| crystal | symmetry | system | functional | result |
|---|---|---|---|---|
| InGaTe2 | Pnnm | (010) surface | r²SCAN | E_surf 0.03 J/m² |
| V₅W₃O₂₀ | P1, triclinic | - | r²SCAN+U | formation energy from the elements -2.29 eV/atom |
| Pd₂₇Te₅ | F4̄3m, cubic | - | r²SCAN | magnetic moment per atom 0.00 μB/atom |
| epsilon-Bi2O3 | Pccn | - | r²SCAN | E_ST (hole) 0.24 eV; separation between the STH level and the top of the valence band 0.92 eV |
| SrMgSiO₄ (001) | Pnma, orthorhombic | - | r²SCAN | E_surf 1.31 J/m² |
| Rh4Pd2Be5 | I4/mmm | - | r²SCAN | average volume per atom 11.1 Å³/atom |
| CsInB2N2 | P-6m2 | - | r²SCAN+rVV10 | formation energy from the elements -0.96 eV/atom |
| Na₄Zr₃O₈ | P4₁32, cubic | - | r²SCAN | magnetic moment per atom 0.00 μB/atom |
| D019 WIr₃ (101̄0) | - | - | r²SCAN | E_surf 3.07 J/m² |
| MgBe3S4 | P3m1 | - | HSE | calculated energy gap 3.54 eV |
| Nb₅B₆ | Cmmm, orthorhombic | Oᵢ | r²SCAN | interstitial oxygen binding energy 1.44 eV; ΔV_rel(O_i) 12.2 Å^3; O-induced change in net cell magnetic moment (one atom added) 0.00 Bohr magnetons |
| CuNbO₃ | C2/m, monoclinic | - | r²SCAN+U+rVV10 | magnetic moment per atom 0.00 μB/atom |
| half-Heusler ZrRuTe (110) | - | - | r²SCAN+rVV10 | ionization energy 3.90 eV |
| Rh2ZnGa | Fm-3m | neutral Ga vacancy, Ga-rich | r²SCAN | formation energy E_f 3.75 eV |
| gadolinium orthogallate (GdGaO₃) | Pnma, orthorhombic | - | r²SCAN | formation energy from the elements -2.94 eV/atom |
| double perovskite Sr₂ZnIrO₆ | P2₁/c, monoclinic | - | r²SCAN | density ρ 7.09 g cm⁻³; formation energy with respect to competing phases -29 meV/atom; cohesive energy per atom 4.93 eV/atom |